Calculated properties

compound, system, functional, remark, ¹¹⁵In nuclear quadrupole coupling constant (C_Q) [MHz]
low-density amorphous InGaZnO4 (4.75 g/cm³), "In atom (bonded to 5 O; 2.61 Å from the defect) at interstitial H (charge -1; as a hydroxyl; nearest metals Ga at 2.4 Å, In at 2.5 Å, In at 2.6 Å, In at 2.8 Å and Ga at 3.0 Å)", LAK on r²SCAN geometries, "such values missed their lab check, which had only other elements; a learned potential made the glass; it may ionize in a larger cell; metals trap two of the electrons, and in HSE06 such forms are almost never as stable as charge +1", -175